Computed values

DFT (r2SCAN) gives the Co₄Ge₃As(001) surface (Pm, #6) a surface energy of 1.74 J/m².
r2SCAN+rVV10 gives the Tl₂CuVSe₄(011) surface (Fddd, #70) a surface energy of 0.24 J/m².
r2SCAN+rVV10 predicts that the (010) surface of Pb11GdSbTe17 (P1) has a surface energy of 0.37 J/m².
DFT (r2SCAN) predicts that the ZrCu₄Zn(210) surface (F-43m, #216) has a surface energy of 1.96 J/m².
DFT (r2SCAN) gives the TaOsIr(010) surface (Pnma, #62) a surface energy of 2.57 J/m².
r2SCAN+U+rVV10 gives the CaCu₃O₄(211) surface (Pm-3n, #223) a surface energy of 1.47 J/m².
r2SCAN+rVV10 gives the Sc₆RuTe₂(10-10) surface (P-62m, #189) a surface energy of 0.91 J/m².
DFT (r2SCAN) predicts that the (10-14) surface of HfTa2AlB4 (P63/mmc) has a surface energy of 2.74 J/m².